Calculated properties

We ran vdW-DF2 on an In_Si center in Cu₂MnS₄Si [I-42m] (1/5 substitution) and found that its M_tot per cell is 24 μ_B and its maximum local spin moment is 4.156 μ_B. We ran AM05 on an In_Mg center in Mg₂MnO₃ [C2/m] (1/8 substitution) (remark: doubtful) and found that its M_tot per cell is 0.000 μ_B and its maximum local spin moment is 4.310 μ_B.